DFT results

Crystal & Symmetry & Case & Theory & Remark & Result & observed \\
\hline
In2CS & R-3m & - & PET-MAD-S 1.6 (machine-learned potential) & without LO-TO splitting & top zone-centre optical mode 413 cm⁻¹ & - \\
PbSb2O6-type SrSb2O6 & P-31m & +1.5% biaxial strain in the (0001) plane & DFT-PBE & without LO-TO splitting & top zone-centre optical mode 619 cm⁻¹ & - \\
Pb4C3Ge & Amm2 & under biaxial strain of -2% in the (010) plane & DFT (r2SCAN) & - & electronic density of states near the Fermi level (within about 0.2 eV) 0.175 states/eV per atom; E(ε) − E(0) 7.719 meV/atom; half-trace of the in-plane stress tensor (compression negative) -2.713 GPa & - \\
indium aluminum antimonide (In2AlSb3) & P3m1 & uniaxial strain ∥ [11-20]: -1% & DFT-PBEsol & - & calculated Eg (direct) 0.327 eV & - \\
bcc Mo & - & - & DFT-PBEsol & - & cell length a 3.131 Å; density 10.38 g/cm³; average distance from each atom to its closest neighbor 2.712 Å & a = 3.15 Å (bcc, 298 K), density 10220 kg/m³ (>99% pure) \\
GeCSi2O8 & C2 & - & DFT (r2SCAN) & - & me* 0.59 m_0 & - \\
Li2Be2AsSb & P-6m2 & - & DFT-PBEsol & - & direction-averaged hole mass mh (harmonic mean) 0.310 m_0; Hill-averaged shear modulus GH 31.55 GPa; Young's modulus (Voigt–Reuss–Hill average) 76.64 GPa; elastic stiffness c11 163.7 GPa; elastic stiffness c12 50.44 GPa & - \\
TiNb3Ru8Al4 & R-3m & +2.4% biaxial strain in the (0001) plane, other dimensions held & PET-OMat-S (machine-learned potential) & - & E(ε) − E(0) 24.98 meV/atom; half-trace of the in-plane stress tensor (compression negative) 10.74 GPa & - \\